| Compound | Space group | Case | experiment | Functional | Remark | Result |
|---|---|---|---|---|---|---|
| intermetallic Ta3Nb3Ru2 | I4mm, tetragonal | - | - | r2SCAN+SOC | - | density of states within about 0.4 eV of the Fermi level 0.573 states/eV per atom; energy of mixing from Ta3Ru and Nb3Ru in the P4/mmm structure 12.13 meV/atom |
| intermetallic Ta2Mn | I4/mcm, tetragonal | - | - | r2SCAN | - | density of states within about 0.4 eV of the Fermi level 0.959 states/eV per atom; spin polarisation near the Fermi level -5.46 %; highest zone-centre vibration of the computed cell 293.0 cm⁻¹; largest spin moment on one atom 1.997 μB |
| MnPdNi2 | C2/m | - | - | HSE03 | doubtful: it relaxed to a cell whose proportions differ from the given one's by over 8% | density of states within about 0.4 eV of the Fermi level 0.352 states/eV per atom; spin polarisation near the Fermi level -32.17 %; largest spin moment on one atom 4.255 μB |
| Ir10NiAg | I4/mmm | - | - | HSEsol | - | density of states within about 0.4 eV of the Fermi level 0.679 states/eV per atom; energy of mixing from Ir5Ni and Ir5Ag in the P4/mmm structure 43.17 meV/atom |
| Hf3Sn | Pm-3n | - | - | HSE06 | - | density of states within about 0.4 eV of the Fermi level 0.911 states/eV per atom |
| intermetallic InScTi2Ag2 | I4mm, tetragonal | - | - | r2SCAN | - | density of states within about 0.4 eV of the Fermi level 0.828 states/eV per atom; spin polarisation near the Fermi level 17.64 %; highest zone-centre vibration of the computed cell 236.5 cm⁻¹; largest spin moment on one atom 1.301 μB |
| L12 FePt3 | Pm-3m | - | ordered moment = 3.3 μB (Cu3Au type, for Fe, atomically ordered, neutron diffraction) | TASK | not the ground state | density of states within about 0.4 eV of the Fermi level 0.701 states/eV per atom; spin polarisation near the Fermi level -26.40 %; largest spin moment on one atom 3.695 μB |
| intermetallic Cd2RuZn3 | R-3m, rhombohedral | - | - | r2SCAN+D3(BJ) | - | density of states within about 0.4 eV of the Fermi level 0.359 states/eV per atom |
| MgMnNi4Au2N2 | I4/mmm | - | - | r2SCAN+rVV10 | not the ground state | density of states within about 0.4 eV of the Fermi level 0.491 states/eV per atom; spin polarisation near the Fermi level -4.01 %; largest spin moment on one atom 3.204 μB; energy of mixing from MgNi2AuN and MnNi2AuN in the P4/mmm structure -28.20 meV/atom |
| titanium niobium molybdenum nitride Ti2NbMoN2 | P4mm, tetragonal | - | - | AM05 | - | density of states within about 0.4 eV of the Fermi level 0.541 states/eV per atom |
| BaYZn4 | C2/m | - | - | LDA | - | density of states within about 0.4 eV of the Fermi level 0.738 states/eV per atom |
| HfTaNbC3 | P4mm | - | - | r2SCAN+rVV10 | - | density of states within about 0.4 eV of the Fermi level 0.288 states/eV per atom |
| LaYP2 | P4/mmm | - | - | WC | - | density of states within about 0.4 eV of the Fermi level 0.157 states/eV per atom |
| Ba3La3AlGa2Si3 | C2, monoclinic | on the lattice of Ca3La3AlGa2Si3 | - | AM05 | - | density of states within about 0.4 eV of the Fermi level 0.683 states/eV per atom |
| Hf4SSe5Te2 | Pm, monoclinic | - | - | MS-B86bl | - | density of states within about 0.4 eV of the Fermi level 0.318 states/eV per atom |
| Zr4S2Se5Te | P3m1, trigonal | on the lattice of Sn4S2Se5Te | - | optB88-vdW | - | density of states within about 0.4 eV of the Fermi level 0.250 states/eV per atom |